DFT results

Formula; Symmetry; System; Theory; Result
AlBNSb; Pmm2; -; PET-OMat-S (machine-learned potential); wavenumber of the lowest-lying optical phonon at the Brillouin zone centre (negative if imaginary) 51.13 1/cm
LaScGaN3; P3m1; -; PET-OMat-S (machine-learned potential); wavenumber of the lowest-lying optical phonon at the Brillouin zone centre (negative if imaginary) 48.68 1/cm
HfVCN; R3m; -; MACE-MPA-0 (machine-learned potential); wavenumber of the lowest-lying optical phonon at the Brillouin zone centre (negative if imaginary) 105.5 1/cm
BeZn3S4; P3m1; -; PET-MAD-S 1.6+D3(BJ) (machine-learned potential); wavenumber of the lowest-lying optical phonon at the Brillouin zone centre (negative if imaginary) 60.31 1/cm
In4GaP3As2; R3m; -; GFN1-xTB (tight binding); wavenumber of the lowest-lying optical phonon at the Brillouin zone centre (negative if imaginary) 23.55 1/cm
Rb2TaNbO6; Fm-3m; on the lattice of K2TaNbO6; MACE-MPA-0 (machine-learned potential); wavenumber of the lowest-lying optical phonon at the Brillouin zone centre (negative if imaginary) -120.8 1/cm
MoTiS4; Cmmm; -; GFN1-xTB (tight binding); wavenumber of the lowest-lying optical phonon at the Brillouin zone centre (negative if imaginary) 33.09 1/cm
Ga2SeS; P-6m2; -; DFT-LDA; wavenumber of the lowest-lying optical phonon at the Brillouin zone centre (negative if imaginary) 29.22 1/cm
TaSi; Cmmm; -; MACE-MPA-0 (machine-learned potential); wavenumber of the lowest-lying optical phonon at the Brillouin zone centre (negative if imaginary) -81.87 1/cm
Ni4TiSiO8; F-43m; on the lattice of Ni4TiGeO8; rigid-ion Morse (force field); wavenumber of the lowest-lying optical phonon at the Brillouin zone centre (negative if imaginary) 137.4 1/cm
CaMgH4; P21/m; -0.75% biaxial strain in the (010) plane; GGA-PBE; wavenumber of the lowest-lying optical phonon at the Brillouin zone centre (negative if imaginary) 108.1 1/cm
Pb2SeTe; R-3m; -1% biaxial strain in the (0001) plane; PET-MAD-S 1.6 (machine-learned potential); wavenumber of the lowest-lying optical phonon at the Brillouin zone centre (negative if imaginary) 31.29 1/cm
SnP3 (tin triphosphide); R-3m; +1.5% uniaxial strain along [0001]; PET-OMat-S (machine-learned potential); wavenumber of the lowest-lying optical phonon at the Brillouin zone centre (negative if imaginary) 72.70 1/cm
SrPtSb; P-6m2; -; GGA-PBE; wavenumber of the lowest-lying optical phonon at the Brillouin zone centre (negative if imaginary) 71.29 1/cm
hcp copper; -; -1.2% biaxial strain in the (11-20) plane; ADP (force field); wavenumber of the lowest-lying optical phonon at the Brillouin zone centre (negative if imaginary) 113.9 1/cm
InSbSe2Te; R3m; on the lattice of BiSbSe2Te; PBE+D3(BJ); wavenumber of the lowest-lying optical phonon at the Brillouin zone centre (negative if imaginary) 37.70 1/cm
Zn4Se3S; P-43m; -; rev-vdW-DF2; wavenumber of the lowest-lying optical phonon at the Brillouin zone centre (negative if imaginary) 74.14 1/cm
SnSSe; -; sheet, on the lattice of WSSe; PET-OMAD-S (machine-learned potential); wavenumber of the lowest-lying optical phonon at the Brillouin zone centre (negative if imaginary) 72.71 1/cm
WMoS4; -; sheet, +2.25% biaxial strain in its plane; Stillinger-Weber (force field); wavenumber of the lowest-lying optical phonon at the Brillouin zone centre (negative if imaginary) 139.4 1/cm
TiAl; P-6m2; -3% biaxial strain in the (0001) plane, other dimensions held; EAM (force field); wavenumber of the lowest-lying optical phonon at the Brillouin zone centre (negative if imaginary) 115.4 1/cm
Ba2TiSnO6; Pmm2; +2% biaxial strain in the (001) plane; GGA-PBE; "wavenumber of the lowest-lying optical phonon at the Brillouin zone centre (negative if imaginary) -287.8 1/cm; orientationally averaged electronic relative permittivity ε_r,∞ 5.320; zero-frequency electronic refractive index (directional average) 2.307"
SiGe; P3m1; +1% biaxial strain in the (0001) plane; Tersoff (force field); wavenumber of the lowest-lying optical phonon at the Brillouin zone centre (negative if imaginary) 76.66 1/cm
HgCd3S2Se2; P3m1; +1% biaxial strain in the (0001) plane; SevenNet-l3i5+D3(BJ) (machine-learned potential); wavenumber of the lowest-lying optical phonon at the Brillouin zone centre (negative if imaginary) 23.01 1/cm
In2SeS; R3m; -; PET-OMAD-S+D3(BJ) (machine-learned potential); wavenumber of the lowest-lying optical phonon at the Brillouin zone centre (negative if imaginary) 34.26 1/cm